Compound & Symmetry & Theory & Cu-site bond distance averaged over the first neighbor shell [Å] \\
\hline
Cu3PTe2S2 & Pc & DFT (PBEsol) & 2.495 \\
copper bismuth telluride Cu3BiTe4 & C2/m & DFT (r2SCAN) & 2.729 \\